Computed values

PtGe2S in P21/c
functional: HSE06 hybrid DFT
calculated band gap: 0.00 eV